Crystal; Space group; Case; Method; Result
rhombohedral ordered Sn0.5Ge0.125Si0.375; R3m, rhombohedral; +2.25% shear deformation between [1-100] and [0001]; DFT (r2SCAN); lowest optical phonon at the zone centre (negative if imaginary) 30.49 cm⁻¹
orthorhombic tantalum(V) oxide; Cmmm, orthorhombic; +3.6% shear deformation between [100] and [010]; DFT-PBEsol; "mean distance to the nearest neighbour 1.927 Å; shortest distance from Ta to its first shell of neighbours 1.900 Å; longest distance from Ta to its first shell of neighbours 2.193 Å"